{"formula": "baddeleyite-type HfO2", "case": "tungsten-vacancy pair (W_{Hf}–V_{O}), charge 0, spin 1, on the O site with 4 Hf at a mean 2.20 Å, about C1 symmetry, nucleus: O with 1 W at 2.16 Å and 3 Hf at 2.17 to 2.20 Å, 2.16 Å from the atom with the most spin", "xc": "DD-PBE0 on HSE06 geometries", "isotropic hyperfine parameter a for ¹⁷O [MHz]": 1.73, "¹⁷O anisotropic hfi parameter (A∥ − a)/2 [MHz]": 2.42, "¹⁷O quadrupole coupling constant [MHz]": -1.89, "Voronoi atomic spin population ρ [electrons]": 0.060}